Computed values

We ran r²SCAN on Ti3CrTe6 (R-3) and found that its density is 6.090 g/cm³, its mean distance to the nearest neighbour is 2.797 Å, its lattice constant a is 6.753 Å, its lattice constant c is 19.91 Å and its mean distance from the Cr site to its 6 nearest neighbours is 2.804 Å.

We ran EAM (force field) on TiCo$_7$ (P$\bar{6}$m2) and found that its lowest optical phonon at the zone centre (negative if imaginary) is 111.3 cm⁻¹.

We ran r²SCAN on InGaSe$_2$ (R$\bar{3}$m) and found that its density is 5.960 g/cm³ and its mean distance to the nearest neighbour is 2.847 Å.

When IrNi7 (Fm-3m) (-1.5% uniaxial strain along [001]) is calculated with PBEsol, the density is 11.49 g/cm³, the mean distance to the nearest neighbour is 2.480 Å, the shortest distance from Ir to its first shell of neighbours is 2.480 Å, the longest distance from Ir to its first shell of neighbours is 2.506 Å and the mean transverse strain is 0.583 %.

We ran SevenNet-0 (machine-learned potential) on In$_8$As$_7$Sb (P$\bar{4}$m2) and found that its lowest optical phonon at the zone centre (negative if imaginary) is 44.97 cm⁻¹.

We ran r2SCAN+rVV10 on LiFeI$_4$ (P2/m) and found that its formation energy is -0.88 eV per atom.

When WTiSn$_2$Se$_8$ (C2/m) (+1% biaxial strain in the (001) plane, other dimensions held) is calculated with r²SCAN, the mean distance to the nearest neighbour is 2.584 Å, the shortest distance from Sn to its first shell of neighbours is 2.755 Å and the longest distance from Sn to its first shell of neighbours is 2.765 Å.

When Ni5AuIn2 (I4/mmm) (on the lattice of CoNi5In2) is calculated with PBEsol+SOC, the net magnetic moment is 0.06 μB per atom.